First-principles data

Within DFT-r2SCAN, the (110) surface of Be32Se31Br (P-43m) is found to have a surface energy γ of 0.52 J m-2. The (10-12) surface of Ta4Ni3 (P6/mmm) (no spin) was studied in DFT-r2SCAN, where its surface energy γ equals 2.64 J m-2. MgPt (P4/mmm) was studied in DFT-r2SCAN, where its K_0 equals 138 GPa. Within DFT-r2SCAN, the (110) surface of LiZnN (F-43m) is found to have a surface energy γ of 1.17 J m-2.